H in an interstitial site of the Σ3 (112)[1-10] symmetrical tilt boundary in CsCl-structured NiAl, one impurity atom per 0.80 nm²; RPBE (remark: not checked against measurements); segregation energy from an interstitial site in bulk NiAl (negative if bound) (most stable site) -0.33 eV